First-principles data

tetragonal barium palladium nitride BaPdN in P4_2/mmc, #131 by PBEsol → C33 112.7 GPa, C44 30.22 GPa, Poisson's ratio νH in the Hill approximation 0.317, longitudinal wave speed cL in a polycrystal 4.461 km s⁻¹, shear sound speed (polycrystalline) 2.310 km s⁻¹, Debye temperature from elastic constants 282.1 K
tetragonal barium aluminum gallium silicide BaAl2GaSi in I4mm, #107 by PBEsol → C33 76.86 GPa, C44 51.47 GPa, highest Gamma-point phonon wavenumber of the calculated cell 309.5 cm-1, Poisson's ratio νH in the Hill approximation 0.269, longitudinal wave speed cL in a polycrystal 4.818 km s⁻¹, shear sound speed (polycrystalline) 2.709 km s⁻¹
tetragonal Ru2LaSi2N in I4/mmm, #139 by PBEsol → C33 281.2 GPa, C44 62.78 GPa, orientationally averaged unscreened plasma frequency 2.808 eV, bare in-plane plasma frequency ωp,ab 2.775 eV, Drude plasma energy ħω_p along the c axis 2.873 eV, direction-averaged resistivity scaling figure of merit (ρ0λ) 28.91 10⁻¹⁶ Ω m²
Rb2K2BeP2 in R-3m by PBEsol → C33 42.85 GPa, C44 3.58 GPa, highest Gamma-point phonon wavenumber of the calculated cell 856.8 cm-1, Poisson's ratio νH in the Hill approximation 0.322, longitudinal wave speed cL in a polycrystal 3.479 km s⁻¹, shear sound speed (polycrystalline) 1.785 km s⁻¹
tetragonal Hf2Co intermetallic in I4/mcm, #140 by PBEsol → C33 217.8 GPa, C44 34.77 GPa, orientationally averaged unscreened plasma frequency 3.253 eV, bare in-plane plasma frequency ωp,ab 3.221 eV, Drude plasma energy ħω_p along the c axis 3.314 eV, direction-averaged resistivity scaling figure of merit (ρ0λ) 13.22 10⁻¹⁶ Ω m²
rhombohedral gold indium tin antimonide Au2InSnSb2 in R3m, #160 by PBEsol → C33 84.10 GPa, C44 11.92 GPa, Poisson's ratio νH in the Hill approximation 0.456, longitudinal wave speed cL in a polycrystal 3.039 km s⁻¹, shear sound speed (polycrystalline) 0.867 km s⁻¹, Debye temperature from elastic constants 100.8 K
MgNiP in P4/nmm by r²SCAN → C33 210.3 GPa, C44 70.03 GPa, Poisson's ratio νH in the Hill approximation 0.275, longitudinal wave speed cL in a polycrystal 6.654 km s⁻¹, shear sound speed (polycrystalline) 3.709 km s⁻¹, Debye temperature from elastic constants 511.0 K
tetragonal NaBTiO4 in I-4, #82 by HISS → C33 123.2 GPa, C44 31.73 GPa, Poisson's ratio νH in the Hill approximation 0.254, longitudinal wave speed cL in a polycrystal 6.591 km s⁻¹, shear sound speed (polycrystalline) 3.785 km s⁻¹, Debye temperature from elastic constants 538.9 K
tetragonal strontium palladium gallium phosphide SrPd2GaP in I4mm, #107 by PBEsol → C33 131.9 GPa, C44 48.20 GPa, Poisson's ratio νH in the Hill approximation 0.342, longitudinal wave speed cL in a polycrystal 4.342 km s⁻¹, shear sound speed (polycrystalline) 2.129 km s⁻¹, Debye temperature from elastic constants 269.9 K
tetragonal lithium barium nitride LiBaN in P4_2/mmc, #131 by PBEsol → C33 93.95 GPa, C44 13.32 GPa, Poisson's ratio νH in the Hill approximation 0.330, longitudinal wave speed cL in a polycrystal 4.054 km s⁻¹, shear sound speed (polycrystalline) 2.045 km s⁻¹, Debye temperature from elastic constants 251.7 K
rhombohedral ZnSb2S in R3m, #160 by rVV10 → C33 33.21 GPa, C44 8.06 GPa, Poisson's ratio νH in the Hill approximation 0.296
tetragonal lanthanum nickel silicide LaNi2Si2 in I4/mmm, #139 by PBEsol → C33 180.3 GPa, C44 74.64 GPa, Poisson's ratio νH in the Hill approximation 0.292, longitudinal wave speed cL in a polycrystal 5.756 km s⁻¹, shear sound speed (polycrystalline) 3.122 km s⁻¹, Debye temperature from elastic constants 412.6 K
tetragonal tungsten niobium silicide WNb2Si2 in P4/mbm, #127 by PBEsol → C33 311.6 GPa, C44 157.1 GPa, Poisson's ratio νH in the Hill approximation 0.257, longitudinal wave speed cL in a polycrystal 6.554 km s⁻¹, shear sound speed (polycrystalline) 3.750 km s⁻¹, Debye temperature from elastic constants 502.3 K
La2Rh3Pt in R-3m by PBEsol → C33 259.2 GPa, C44 50.29 GPa, orientationally averaged unscreened plasma frequency 3.523 eV, bare in-plane plasma frequency ωp,ab 3.518 eV, Drude plasma energy ħω_p along the c axis 3.533 eV, direction-averaged resistivity scaling figure of merit (ρ0λ) 15.42 10⁻¹⁶ Ω m²
tetragonal ZrIr2Ga intermetallic in P4/mmm, #123 by HSE06 → C33 388.2 GPa, C44 72.61 GPa, Poisson's ratio νH in the Hill approximation 0.324, longitudinal wave speed cL in a polycrystal 4.950 km s⁻¹, shear sound speed (polycrystalline) 2.526 km s⁻¹, Debye temperature from elastic constants 336.8 K
rhombohedral Ge3C in R-3m, #166 by GFN1-xTB (tight binding) → C33 194.4 GPa, C44 37.41 GPa, Poisson's ratio νH in the Hill approximation 0.354, empirically predicted hardness HV 4.728 GPa, longitudinal wave speed cL in a polycrystal 5.191 km s⁻¹, shear sound speed (polycrystalline) 2.469 km s⁻¹